{"compound": "Zn2InBO3Br2", "space_group": "R3", "method": "r²SCAN", "volume [Å³ per atom]": 23.3}